With PET-MAD-S 1.6 (machine-learned potential), we obtain for In2Ga2AsSb3 (P3m1) a bulk modulus of 47 GPa. With WC, we obtain for Cu2HgBr2I2 (P1) a volume of 29.5 Å³ per atom. Calculations on TiMo3S6Te2 (P3m1) with r²SCAN+D3(BJ) yield a density of states within about 0.4 eV of the Fermi level of 0.176 states/eV per atom. With PET-MAD-S 1.6 (machine-learned potential), we obtain for Nb6CN5 (Amm2) (remark: without LO-TO splitting) a highest zone-center phonon frequency of 695 cm⁻¹.